Calculated properties

Task: estimate the RPBE result for ordered SnS<sub>0.5</sub>Se<sub>0.5</sub> in R-3m.
Answer: calculated electronic gap between occupied and empty levels 0.033 eV

Q: What does r2SCAN give for Pb replacing Ga (PbGa) (site 2 of 4) in gallium aluminum antimonide (Ga<sub>2</sub>AlSb<sub>3</sub>) in Pm (1/8 substitution)?
A: The lattice constant a is 7.632 angstrom, the unit-cell edge length b is 4.405 angstrom, the unit-cell parameter c is 10.74 angstrom, the average distance from the impurity site to the 4 nearest atoms is 2.912 angstrom and the relative change in mean atomic volume is 3.487 %.

Task: estimate the PBE result for RbAu in Pm-3m.
Answer: enthalpy of formation -0.27 eV/atom

Task: estimate the LDA result for ordered Mg<sub>0.5</sub>Zn<sub>0.5</sub>O in R-3m.
Answer: enthalpy of formation -2.43 eV/atom

Q: What does PBEsol give for 1T-NiTe<sub>2</sub>?
A: The lattice constant a is 3.828 angstrom, the unit-cell parameter c is 5.151 angstrom, the ρ is 7.976 g cm⁻³, the average nearest-neighbor distance is 2.563 angstrom and the minimum distance between any two atoms is 2.563 angstrom.
In experiments on it, a = 3.855 Å (CdI2 type) and the density is 7.74 g/cm³ (CdI2 type, X-ray density, X-ray powder diffraction).

Task: estimate the PBEsol result for the (11-20) surface plane of platinum cobalt oxide (PtCoO<sub>2</sub>) in R-3m (thickness t = 8.4 Å).
Answer: specific surface energy 1.93 J/m²

Q: What does PBE give for the Hf<sub>5</sub>CN<sub>4</sub>(001) surface in I4/m (thickness t = 6.8 Å)?
A: The average nearest-neighbor distance is 2.214 angstrom, the slab thickness between the outermost nuclei is 4.773 angstrom and the minimum distance between any two atoms is 2.149 angstrom.

Task: estimate the AM05 result for a neutral Ge vacancy (next to 1 C) in Ge3C in P63mc (32-atom cell, Ge-rich) (remark: doubtful: it includes the strain energy of another functional's geometry).
Answer: E<sub>form</sub> -0.07 eV

Q: What does SevenNet-l3i5 (machine-learned potential) give for neutral Sb on the Ga site (SbGa) (site 2 of 3) in ordered Ga<sub>0.5</sub>Al<sub>0.5</sub>Sb in P3m1 (vs. pure elements, 36 atoms/cell)?
A: The E<sub>form</sub> is 1.12 eV.

Q: What does MACE-MPA-0 (machine-learned potential) give for P substituting for O (next to 2 Ti) in Ba2NbTiO6 in P4/mmm (1 in 24)?
A: The energy of substitution is 5.98 eV.

Q: What does PBE give for ordered Ga<sub>0.5</sub>Al<sub>0.5</sub>P<sub>0.75</sub>As<sub>0.25</sub> in Cm (remark: doubtful)?
A: The average electron effective mass is 0.12 mₑ.

Task: estimate the r2SCAN result for the fcc Ti(001) surface (thickness t = 8.1 Å).
Answer: average DOS within approximately ±0.2 eV of the Fermi level 1.613 states/eV per atom

Q: What does WC give for a (11-20) film of ZrB2 (about 9 Å thick)?
A: The average DOS within approximately ±0.2 eV of the Fermi level is 0.435 states/eV per atom.

Q: What does HSEsol give for P substituting for S (site 5 of 5) in Zn6S5Se in P3m1 (1 in 20)?
A: The calculated electronic gap between occupied and empty levels is 0.000 eV.

Q: What does HSE06 give for an isolated sheet of MgSbSe<sub>3</sub> in R-3 (3-layer slab)?
A: The electron affinity χ is 4.75 eV.

Task: estimate the r2SCAN result for S replacing P (SP) (4-fold site) in InBP<sub>2</sub> in R3m (1/14 substitution).
Answer: energy of substitution -0.25 eV

Task: estimate the PBE result for the (11-20) surface of Ga3Al2P5 in R3m (5.8 Å film).
Answer: calculated band gap 0.55 eV

Task: estimate the PBE result for Fe replacing Ir (FeIr) in CeIr<sub>2</sub> intermetallic in Fd-3m (1/16 substitution).
Answer: lattice constant a 7.605 angstrom, average distance from the impurity site to the 6 nearest atoms 2.601 angstrom and relative change in mean atomic volume -0.740 %

Q: What does HSE06@PBE give for the ordered AlP<sub>0.5</sub>As<sub>0.5</sub>(11-20) surface in P3m1 (thickness t = 9.8 Å)?
A: The valence band maximum below the vacuum level is 5.98 eV.

Q: What does SCAN give for a sheet of Si4H (with Br for the outermost H)?
A: The electron affinity χ is 4.57 eV.

Task: estimate the LDA result for the alpha-cristobalite-like CO<sub>2</sub>(100) surface (thickness t = 8.1 Å).
Answer: electron affinity χ 3.95 eV

Task: estimate the PBE result for silver lithium sulfide (Ag<sub>3</sub>LiS<sub>2</sub>) in Ibam.
Answer: atomic volume 22.3 Å³/atom

Task: estimate the PBE result for a neutral Te vacancy (next to 2 Ti and 1 Zr) in a sheet of ZrTiSe2Te2 (36-atom cell) (remark: doubtful).
Answer: electron work function 4.94 eV

Q: What does PBE give for ordered Na<sub>0.75</sub>Li<sub>0.25</sub>C in Pmm2?
A: The ε<sub>∞</sub> (isotropic average) is 2.716.

Task: estimate the PBE result for Mg<sub>2</sub>ZnSi<sub>3</sub>N<sub>6</sub> in P31m.
Answer: atomic volume 11.0 Å³/atom

Q: What does PBE give for BaReH9 in P63/mmc?
A: The atomic volume is 10.5 Å³/atom.

Task: estimate the PBE result for the (100) surface plane of vanadium niobium sulfide (VNbS<sub>4</sub>) in Cmmm (thickness t = 12.3 Å).
Answer: average DOS within approximately ±0.2 eV of the Fermi level 0.690 states/eV per atom

Task: estimate the PBEsol result for a (010)-oriented Sb₂SSeTe surface in P2₁/m (4.1-Å-thick slab).
Answer: valence band maximum below the vacuum level 5.27 eV

Q: What does PBEsol give for a neutral Zr vacancy (site 2 of 2) in Zr3TaC4 in R-3m (32-atom cell, from the pure elements)?
A: The E<sub>form</sub> is 9.24 eV.

Task: estimate the PET-OMat-S (machine-learned potential) result for hexagonal FeGe in P6/mmm.
Answer: enthalpy of formation -0.14 eV/atom

Q: What does PBEsol give for ordered Al<sub>0.5</sub>In<sub>0.5</sub>B<sub>3</sub>N<sub>4</sub> in Cm?
A: The enthalpy of formation is -0.82 eV/atom.

Task: estimate the SevenNet-0 (machine-learned potential) result for the (001) surface of CoIr2 in C2/c (8.6 Å film).
Answer: specific surface energy 2.19 J/m²